We ran DFT-r2SCAN on AgAlSO5 (C2/c) and found that its average nearest-neighbor distance at the 2-coordinate Al site is 1.749 Å.